Simulation summary

When an In atom (bonded to 6 O; 2.71 Å from the defect) at interstitial H (charge -1; as a hydroxyl; nearest metals Ga at 2.4 Å, Zn at 2.5 Å, Zn at 2.6 Å, In at 2.7 Å and In at 2.8 Å) in amorphous phase of InGaZnO4 (3 K/ps quench) is calculated with HSE06 on r2SCAN geometries (remark: such values missed their lab check, which had only other elements; a learned potential made the glass; metals trap two of the electrons, and in HSE06 such forms are almost never as stable as charge +1; includes a lasting rearrangement of the glass), the nuclear quadrupole interaction constant C_Q(¹¹⁵In) is 113 MHz.